Task: estimate the r²SCAN-D4//PBE0-D3(BJ) result for the gas-phase reaction SnH3F → SnH2 + HF (remark: not checked against measurements).
Answer: single-step barrier height in enthalpy at 298 K 195.0 kJ mol⁻¹

Task: estimate the r²SCAN result for aluminum on the silicon site in 4H-SiC (site 2b, first coordination shell 4 × C, average site–C distance 1.89 Å).
Answer: Al–C nearest-neighbour bond length for charge 0 1.91 Å and displacement of Al from the lattice site in charge state 0 0.19 Å

Q: What does HSE06 on r²SCAN geometries give for a Zn atom (bonded to 4 O; 3.11 Å from the defect) at interstitial H (charge -1; as H on metal; nearest metals Zn at 1.7 Å, Zn at 1.8 Å, In at 2.8 Å, Zn at 2.9 Å and Zn at 3.1 Å) in a-InZnO (In:Zn = 1:1) (remark: such values missed their lab check; a learned potential made the glass; usually not the lowest form at this charge)?
A: The ⁶⁷Zn quadrupolar coupling constant C_Q is 24.7 MHz.

Q: What does r²SCAN give for an In atom (bonded to 4 O; to 5 O without the defect; 1.87 Å from the defect) at an O vacancy (charge 0; the missing O was bonded to 4 In; nearest metals In at 1.7 Å, In at 1.9 Å, In at 2.1 Å, In at 2.6 Å and Zn at 3.2 Å) in amorphous 5:1:3 indium-gallium-zinc oxide (remark: such values missed their lab check, which had only other elements; a learned potential made the glass; it may ionize in a larger cell)?
A: The ¹¹⁵In C_Q is 330 MHz and the η_Q is 0.12.

Task: estimate the PBE0-D3(BJ)//ωB97X-D3(BJ) result for the gas-phase DEA reaction TeHCl + e⁻ → TeCl + H⁻ (remark: not checked against measurements).
Answer: thermochemical threshold E_th(0 K) 1.92 eV

Q: What does r²SCAN give for an O atom (bonded to 3 In and 1 Ga; 3.27 Å from the defect) at an O vacancy holding one H (charge +1; as H on metal; the missing O was bonded to 1 In, 1 Ga and 2 Zn; nearest metals Ga at 1.9 Å, Zn at 2.3 Å, Zn at 2.4 Å, In at 2.5 Å and Zn at 3.2 Å) in a-InGaZnO4 (remark: not checked against measurements; a learned potential made the glass; without the cell's charged background, about 0.2 eV higher per unit of positive charge; with the core hole its sign may differ)?
A: The initial-state O 1s core-level binding energy shift relative to the O average in the defect-free film is 0.34 eV and the O 1s binding energy shift without final-state effects, relative to the same atom in the absence of the defect is 0.22 eV.

Q: What does HSE06 on r²SCAN geometries give for an O atom (bonded to 3 In and 1 Zn at 2.01 to 2.33 Å) in amorphous In-Ga-Zn oxide (In:Ga:Zn = 4:1:1) (defect-free, quenched sample 3) (remark: such values missed their lab check; a learned potential made the glass)?
A: The ¹⁷O quadrupolar coupling constant C_Q is 2.12 MHz.

Task: estimate the binary-encounter-Bethe (BEB) theory on Hartree-Fock orbitals with an ωB97M-V threshold result for gaseous c-C4F8O (name: octafluorotetrahydrofuran) (remark: not checked against measurements; its ionization threshold is unsure).
Answer: total ionization cross section at an incident electron energy of 200 eV 12.4 Å², total ionization cross section at an incident electron energy of 500 eV 8.45 Å² and total ionization cross section at an incident electron energy of 1000 eV 5.45 Å²

Q: What does r²SCAN+rVV10 give for Pt(MeCp)Me3 adsorbed on bare Cu(111) (coverage 1.14 × 10¹⁴ cm⁻², molecular state)?
A: The sum of the net atomic Bader charges over the adsorbate is 0.04 e and the work function change upon adsorption is -0.82 eV.

Task: estimate the HISS result for H interstitial near the nitrided SiO2/4H-SiC interface on the polar faces (in a-SiO2 at a distance of 3.5 Å from interface 1, where the 4H-SiC (0001) Si face meets nitrided SiO2, attached to 1 C when q = +1 and 1 Si when q = -1) (remark: one site in one model; its depth differs with its charge; the same calculation in HSE06 missed its lab check).
Answer: (+1/-1) charge transition level above the VBM of 4H-SiC 3.33 eV

Task: estimate the transition-state theory on ωB97M-V//PBE0-D3(BJ) result for the gas-phase reaction Rh(C5Me5)(cod) + H2 → RhH(cod) + C5Me5H (cod: 1,5-cyclooctadiene) (remark: not checked against measurements; the saddle lies below the separated products; oxidative addition wasn't searched).
Answer: log10(k′/s⁻¹), with k′ the pseudo-first-order rate constant at 100 Pa co-reactant and 200 °C -16.8, log10(k′/s⁻¹), with k′ the pseudo-first-order rate constant at 100 Pa co-reactant and 300 °C -13.2 and log10(k′/s⁻¹), with k′ the pseudo-first-order rate constant at 100 Pa co-reactant and 400 °C -10.8

Q: What does harmonic transition-state theory on RPBE//rev-vdW-DF2 give for the surface reaction TiH(NH2)Cl_ads → TiH(NH2)_ads + Cl_ads on TiN(100), N/Ti termination?
A: The log10 of the forward rate constant in s⁻¹ at 200 °C is -0.8, the log10 of the forward rate constant in s⁻¹ at 300 °C is 1.6, the log10 of the forward rate constant in s⁻¹ at 400 °C is 3.2 and the lg(k_rev/s⁻¹) at 300 °C, site-normalised, unit coverages is 9.9.

Task: estimate the r²SCAN result for Mo at the Σ13 (31-40)[0001] STGB in hcp Ru (1 solute atom per 0.83 nm²) (remark: not checked against measurements; the host has moments that may be an artifact).
Answer: surface segregation energy from a substitutional site in bulk Ru, solute at its most stable site on either fracture surface (negative if bound) -0.33 eV

Q: What does r²SCAN+rVV10 in VASP give for trimethyl(pyrrolidino)silane adsorbed on α-cristobalite SiO2(101) with 2.4 OSiMe3 and 2.4 OH per nm² (coverage 0.61 per nm², intact) (remark: not checked against measurements; distant slab atoms move, so it may depend on the cell's size; one of several forms of this termination)?
A: The ΔE_ads (negative means binding) is -0.67 eV.

Q: What does B3LYP-D4/C-PCM give for TS1 (Ge(OH)2F-OGe(OH)3 + HF, Ge–O cleavage, GeO2 cluster model, aq.) (3 further explicit waters, etchant at 1 mol/L, associative path; at this point: Ge-F forms and H transfer)?
A: The internuclear distance of the scissile Ge–O bond to the leaving group is 1.757 Å, the absolute value of the imaginary frequency is 88 cm^-1, the forming Ge–F bond distance is 2.491 Å and the ∠(incoming group···central atom–leaving group) is 84 °.

Q: What does r²SCAN-D4//PBE0-D3(BJ) give for the gas-phase reaction MoCl5(SMe2) → MoCl5 + Me2S (remark: this method missed its lab check)?
A: The bond dissociation energy at 298 K (as an enthalpy) is 82.2 kJ mol⁻¹.

Q: What does r²SCAN+rVV10 give for w-Al0.67Sc0.33N:B with B at 16.7% of cation sites ((0001) film, equibiaxial strain -2%, one SQS realization (Al24Sc16B8N48), single polarization domain) (remark: not checked against measurements)?
A: The elastic stiffness coefficient c11 (Voigt notation) is 303 GPa, the elastic stiffness coefficient c12 (Voigt notation) is 168 GPa, the elastic stiffness coefficient c13 (Voigt notation) is 128 GPa, the elastic stiffness coefficient c33 (Voigt notation) is 248 GPa and the elastic stiffness coefficient c44 (Voigt notation) is 82 GPa.

Task: estimate the r²SCAN+rVV10//rev-vdW-DF2 result for the reaction Al(CH3CH(CH2)CH3)2(dmap)* → Al(CH3CH(CH2)CH3)2* + dmap* on Al/Ni-terminated NiAl(110) (dmap: 1-dimethylamino-2-propoxide) (remark: this method puts whole depositions too far uphill).
Answer: surface reaction energy ΔE, each adsorbate in its own cell 0.38 eV

Task: estimate the harmonic transition-state theory on optB88-vdW//rev-vdW-DF2 result for the surface reaction HN(CH3)2_ads → N(CH3)2_ads + H_ads on CoSi(100), Co/Si termination (remark: the same calculation in rev-vdW-DF2 missed its lab check on barriers).
Answer: log10 of the forward rate constant in s⁻¹ at 200 °C 2.1, log10 of the forward rate constant in s⁻¹ at 300 °C 4.0, log10 of the forward rate constant in s⁻¹ at 400 °C 5.3, lg(k_rev/s⁻¹) at 300 °C, site-normalised, unit coverages 4.3 and log10 of the fraction of gas-phase collisions with the surface that lead to reaction at 300 °C -0.8

Task: estimate the PBE0-D3(BJ) on r²SCAN+rVV10 geometries result for the reaction Si-N + HF → Si-F + H-N of one molecule with one Si-N bond in a-SiN:H ([H] = 20 at.%, cell composition Si44N62H26) (one Si–N bond (1.78 Å, chosen for a low saddle-point energy), Si under attack 4-fold coordinated by N, leaving N shared by 1 H and 2 Si at 112° and 133° to the bond) (remark: the same calculation in r2SCAN+rVV10 missed its lab check on reaction energies; the glass is a bond-switching model; the attacked bond doesn't fully break).
Answer: Δ_rE relative to the infinitely separated molecule and glass, negative if exoergic -0.62 eV

Q: What does HSE06 on r²SCAN geometries give for an O atom (bonded to 1 In and 2 Ga; 2.78 Å from the defect) at an O vacancy (charge +2; the missing O was bonded to 1 In and 2 Ga; nearest metals Ga at 1.7 Å, Ga at 1.8 Å, In at 2.1 Å, Ga at 3.0 Å and Ga at 3.2 Å) in a-InGaO (In:Ga = 1:1) (remark: such values missed their lab check; a learned potential made the glass)?
A: The ¹⁷O quadrupolar coupling constant C_Q is 4.97 MHz.

Q: What does binary-encounter-Bethe (BEB) theory on Hartree-Fock orbitals with an ωB97M-V threshold give for gaseous TeO(OH) (name: hydroxooxotellurium) (remark: not checked against measurements)?
A: The total ionization cross section at an incident electron energy of 70 eV is 7.14 Å², the total ionization cross section at an incident electron energy of 100 eV is 7.08 Å², the total ionization cross section at an incident electron energy of 200 eV is 5.78 Å², the total ionization cross section at an incident electron energy of 500 eV is 3.48 Å² and the total ionization cross section at an incident electron energy of 1000 eV is 2.13 Å².

Q: What does LAK ΔSCF on r²SCAN geometries give for a Zn atom (neighbours O at 1.94, 1.94 and 2.01 Å; H at 1.70 Å; nearest metal In at 2.97 Å; 1.7 Å from the defect) at interstitial H (charge -1; as H on metal; nearest metals Zn at 1.7 Å, Zn at 1.8 Å, In at 2.4 Å, In at 3.2 Å and Ga at 3.2 Å) in amorphous 4:2:3 indium-gallium-zinc oxide (remark: not checked against measurements; a learned potential made the glass; usually not the lowest form at this charge; includes a lasting rearrangement of the glass; without the cell's charged background, about 0.2 eV higher per unit of positive charge)?
A: The ΔBE(Zn 2p) relative to the Zn mean in the defect-free film is 0.15 eV.

Q: What does RPBE give for a regular Si-O bond near the interface of HfO2/SiO2 on Si(001) (1.7 Å into the amorphous SiO2 from interface 1, the upper (001) face of Si against SiO2, total charge 0, reaction: among the atoms of Si-O + H2O, a step that breaks Hf-O and O-H and forms O-H and Si-O) (remark: one path at one site in one model; not checked against measurements)?
A: The initial-state energy, E_IS, with the lone neutral site and H2O in the gas phase as the energy zero is -0.99 eV and the final-state energy relative to the isolated neutral site and gas-phase H2O is 1.34 eV.

Q: What does GGA-PBEsol give for wurtzite AlN alloyed with Ca and Si at 8.33% and 8.33% of the cation sites, respectively (zero stress, single Al40Ca4Si4N48 SQS, monodomain state) (remark: the same calculation in r2SCAN+rVV10 missed its lab check)?
A: The piezo coefficient d33 is 7.3 pm/V, the piezo coefficient d31 is -3.0 pm/V, the piezo coefficient d15 is -4.1 pm/V and the d33,f (clamped film, along c) is 5.18 pm/V.

Task: estimate the r²SCAN+rVV10 result for the reaction Ge (adatom) + Sb (top layer) → Ge (top layer) + Sb (adatom) (incorporation of an adatom) on clean Si(001)-(2×1) surface with Sb as the topmost atomic layer (A = 2.36 nm² per surface cell).
Answer: average distance from the Ge adatom to its bonded host neighbors 2.67 Å

Q: What does RPBE + Boltzmann transport with electron-phonon scattering give for B2 ScAg [Pm-3m, #221] (remark: the same calculation in r2SCAN missed its lab check on Hall coefficients for a constant mean free path)?
A: The normal Hall coefficient at 295 K (low field, negative for n-type conduction) is 0.551 ×10⁻¹⁰ m³/C and the phonon-limited Hall mobility μ_H at 295 K is 3.0 cm²/Vs.

Task: estimate the LC-ωPBE-D3(BJ)/SMD//B3LYP-D4 with no outer waters and a literature proton hydration energy result for the aqueous half-reaction [Ru(C6H5N3)(H2O)5]³⁺ + e⁻ ⇌ [Ru(C6H5N3)(H2O)5]²⁺ (ligand, in any protonation state: benzotriazole) (remark: the same calculation in ωB97M-V/SMD missed its lab check; the method's mean absolute error on like measurements is 0.44 V).
Answer: standard reduction potential E° versus the standard hydrogen electrode 0.83 V

Q: What does r²SCAN give for a silicon vacancy in Ni3Si [Pm-3m, #221] (remark: this method missed its lab check on diffusion in compounds; uses lower magnetic states in which it wasn't relaxed)?
A: The effective energy of formation of the defect at 300 °C, stoichiometric crystal is 2.03 eV.

Q: What does ωB97X-D3(BJ) give for gaseous HfF(NH2)⁻ (doublet, anion of: amidofluorohafnium)?
A: The hafnium–fluorine distance is 1.970 Å, the hafnium–nitrogen distance is 2.076 Å and the fluorine–hafnium–nitrogen angle is 142 °.

Task: estimate the r²SCAN+rVV10 result for interstitial H inside the layer in free-standing monolayer 2H-MoTe2 (remark: such values missed their lab check).
Answer: transition level ε(+1/0) measured from the VBM 0.72 eV, donor ionization energy (+1/0) 0.46 eV, ε(+1/0) vs. vacuum -4.36 eV, acceptor ionization energy (0/-1) 1.30 eV, transition level ε(0/-1) measured down from the CBM -0.13 eV and ε(0/-1) vs. vacuum -3.77 eV

Q: What does r²SCAN give for the 10 O atoms (those within 4 Å of the defect) at an O vacancy (charge +2; the missing O was bonded to 1 In, 1 Ga and 1 Zn; nearest metals Zn at 2.3 Å, Ga at 2.7 Å, In at 3.0 Å, In at 3.1 Å and Ga at 3.4 Å) in amorphous 2:1:2 indium-gallium-zinc oxide (remark: not checked against measurements; a learned potential made the glass; without the cell's charged background, about 0.2 eV higher per unit of positive charge)?
A: The mean initial-state ΔE_B(O 1s) relative to the same atoms with no defect is 0.03 eV.